First-principles data

| crystal | symmetry | method | result |
|---|---|---|---|
| Pb₃Se₂O₆I₂ | C2/c, no. 15 | r2SCAN shifted to the HSE06 gap | refractive index at 589 nm in a direction 38° from the a axis 2.19; RI at 589 nm (along b) 2.35; RI at 589 nm (41° from the c axis) 2.44 |
| ZnC₄N₂F₁₈As₂ | P2₁/c, no. 14 | r2SCAN+rVV10 shifted to the HSE06 gap | RI at 589 nm (10° from the c axis) 1.41; RI at 589 nm (along b) 1.42; refractive index at 589 nm in a direction 23° from the a axis 1.50 |